Calculated properties

CaSc2S4 (Pnma), conduction-band electrons; r²SCAN + spin-orbit coupling; thermopower at 300 K for a doping level of 1e+18 cm⁻³: -469 μV K⁻¹; thermopower at 300 K for a doping level of 1e+19 cm⁻³: -274 μV K⁻¹; thermopower at 300 K for a doping level of 1e+20 cm⁻³: -107 μV K⁻¹; thermopower at 300 K for a doping level of 1e+21 cm⁻³: -41 μV K⁻¹
CaTe2F10 (C2/c), holes; HSE06 + spin-orbit coupling; thermopower at 300 K for a doping level of 1e+18 cm⁻³: 686 μV K⁻¹; thermopower at 300 K for a doping level of 1e+19 cm⁻³: 488 μV K⁻¹; thermopower at 300 K for a doping level of 1e+20 cm⁻³: 293 μV K⁻¹; thermopower at 300 K for a doping level of 1e+21 cm⁻³: 124 μV K⁻¹
SmB3O6 (C2/c), conduction-band electrons; hybrid DFT (HSE06); thermopower at 300 K for a doping level of 1e+18 cm⁻³: -712 μV K⁻¹; thermopower at 300 K for a doping level of 1e+19 cm⁻³: -513 μV K⁻¹; thermopower at 300 K for a doping level of 1e+20 cm⁻³: -315 μV K⁻¹; thermopower at 300 K for a doping level of 1e+21 cm⁻³: -122 μV K⁻¹
NiAs-type BaO (P63/mmc), holes; HSE06 + spin-orbit coupling; thermopower at 300 K for a doping level of 1e+18 cm⁻³: 678 μV K⁻¹; thermopower at 300 K for a doping level of 1e+19 cm⁻³: 480 μV K⁻¹; thermopower at 300 K for a doping level of 1e+20 cm⁻³: 289 μV K⁻¹; thermopower at 300 K for a doping level of 1e+21 cm⁻³: 137 μV K⁻¹
In3SbS6 (P21/m), holes; r²SCAN + spin-orbit coupling; thermopower at 300 K for a doping level of 1e+18 cm⁻³: 622 μV K⁻¹; thermopower at 300 K for a doping level of 1e+19 cm⁻³: 424 μV K⁻¹; thermopower at 300 K for a doping level of 1e+20 cm⁻³: 227 μV K⁻¹; thermopower at 300 K for a doping level of 1e+21 cm⁻³: 67 μV K⁻¹
ordered Mg0.5Cd0.5SnP2 (I-4), holes; r²SCAN + spin-orbit coupling; thermopower at 300 K for a doping level of 1e+18 cm⁻³: 525 μV K⁻¹; thermopower at 300 K for a doping level of 1e+19 cm⁻³: 334 μV K⁻¹; thermopower at 300 K for a doping level of 1e+20 cm⁻³: 171 μV K⁻¹; thermopower at 300 K for a doping level of 1e+21 cm⁻³: 58 μV K⁻¹
ScWN3 (P21/m), holes; r²SCAN + spin-orbit coupling; thermopower at 300 K for a doping level of 1e+18 cm⁻³: 682 μV K⁻¹; thermopower at 300 K for a doping level of 1e+19 cm⁻³: 483 μV K⁻¹; thermopower at 300 K for a doping level of 1e+20 cm⁻³: 286 μV K⁻¹; thermopower at 300 K for a doping level of 1e+21 cm⁻³: 98 μV K⁻¹
Y2AgCuO4 (P-6m2), holes; r²SCAN + spin-orbit coupling; thermopower at 300 K for a doping level of 1e+18 cm⁻³: 758 μV K⁻¹; thermopower at 300 K for a doping level of 1e+19 cm⁻³: 559 μV K⁻¹; thermopower at 300 K for a doping level of 1e+20 cm⁻³: 360 μV K⁻¹; thermopower at 300 K for a doping level of 1e+21 cm⁻³: 161 μV K⁻¹